Simulation summary

| compound | system | functional | remark | O K-edge absorption intensity at the top of peak 1 of 3 (as a cross section) [Mb] | σ_peak (O K-edge, 2nd of 3 peaks) [Mb] | σ_peak (O K-edge XAS, peak 3 of 3) [Mb] |
|---|---|---|---|---|---|---|
| amorphous InGaZnO4 | O atom (neighbours Zn at 1.99 Å (which has 4 O), In at 2.15 Å (4 O), In at 2.18 Å (5 O), In at 2.34 Å (6 O); 1.94 Å from the defect) at an O vacancy (charge +2; the missing O was bonded to 2 In and 2 Zn; nearest metals Zn at 2.0 Å, In at 2.2 Å, In at 2.5 Å, Zn at 2.6 Å and Ga at 3.1 Å), 1 eV broadening, energy scale calibrated to ZnO's measured peak | r2SCAN with a full core hole | not checked against measurements; a learned potential made the glass; includes a lasting rearrangement of the glass | 1.15 | 0.71 | 0.36 |